Computed values

## gaseous RuH2(PF3)3, name: dihydridotris(trifluorophosphine)ruthenium
G0W0@ωB97X-D3(BJ)//ωB97X-D3(BJ) results
remark: not checked against measurements
ionization energy of occupied level 13, counted from the highest, degenerate levels grouped: 19.6 eV
ionization energy of occupied level 14, counted from the highest, degenerate levels grouped: 22.7 eV
ionization energy of occupied level 15, counted from the highest, degenerate levels grouped: 38.5 eV
ionization energy of occupied level 16, counted from the highest, degenerate levels grouped: 40.0 eV

## the reaction Ni(dmap)2* → Ni(dmap)* + dmap* on Ni/Si-terminated NiSi(111) precovered with 7.8 Ni per nm², 1.54 nm² cell, dmap: 1-dimethylamino-2-propoxide
RPBE//rev-vdW-DF2 results
remark: the barrier may be too high, as the path starts above the reactants' lowest state; DFT didn't follow the whole path
activation barrier relative to the adsorbed reactant: 0.31 eV
transition-state energy referenced to the vapour-phase reactant: -0.62 eV

## SiO2 (amorphous, F coverage 4.1 nm⁻²), etch step (*O)2SiF2 + HF(g) + NH3(g) → (*O)SiF3 + *OH + NH3(g) (HF breaking the Si-O back bond, with NH3 as the proton's relay; once the site has reacted with 1 HF), central Si with r(Si–F) = 1.56, 1.57 Å and r(Si–O) = 1.60, 1.60 Å before reaction, scissile bond 1.60 Å, A_cell = 1.45 nm²
transition-state theory on HSE06-D3(BJ)//r²SCAN+rVV10 with a ωB97M-V cluster correction results
remark: r2SCAN+rVV10 missed its lab check on barriers; one patch of a glass that a learned potential made; one site of one small amorphous model; the products lie above the transition state; the surface is metastable, as it has a lower form
log10 of the first-order rate constant in s⁻¹ for crossing the barrier, starting from an intermediate, at 25 °C: 9.1
log10 of the first-order rate constant in s⁻¹ for crossing the barrier, starting from an intermediate, at 250 °C: 11.1
log10 of the first-order rate constant in s⁻¹ for crossing the barrier, starting from an intermediate, at 600 °C: 12.2

## a single Pd adatom on 4H-SiC(0001), with one H on each top Si atom
HSE06+D3(BJ)//r²SCAN+rVV10 results
remark: the same calculation in r2SCAN+rVV10 missed its lab check on metal adatoms
energy change on adsorbing an isolated atom on the surface (negative if bound): -2.430 eV

## In2O3 in the amorphous state, O atom (bonded to 3 In; 3.65 Å from the defect) at an O vacancy (charge +2; the missing O was bonded to 3 In; nearest metals In at 2.0 Å, In at 2.1 Å, In at 2.2 Å, In at 3.4 Å and In at 3.6 Å)
HSE06 on r²SCAN geometries results
remark: such values missed their lab check; a learned potential made the glass
NQCC C_Q for ¹⁷O: 4.57 MHz

## Ru (Fm-3m), cadmium on a ruthenium site at a coherent twin boundary (CTB) on (111)
DFT-r2SCAN results
remark: this method missed its lab check; the reference site may not be converged
change in fault energy per 1% of sites, estimated for a dilute random solid solution: 13.9 mJ/m²

## *Si3H8 + *F → *SiH3SiH2SiH2 + *HF on the mixed Si/Ti-terminated Ti5Si3(0001) surface
r²SCAN+rVV10//rev-vdW-DF2 results
remark: not checked against measurements; run without spin, with rev-vdW-DF2's change with spin added; the program warned about an electronic state; an adsorbate has partly split
reaction energy E_rxn, non-interacting separate adsorbates: 1.51 eV

## Al(CH3)3 adsorbed on Al/Cu-terminated η2-CuAl(001) (axes b < c < a)
detailed balance with unit sticking on optB88-vdW//rev-vdW-DF2 results
remark: the same calculation in rev-vdW-DF2 missed its lab check on binding energies
log10(k_d/s⁻¹) for desorption at 200 °C: 5.6
log10(k_d/s⁻¹) for desorption at 300 °C: 7.8
log10(k_d/s⁻¹) for desorption at 400 °C: 9.3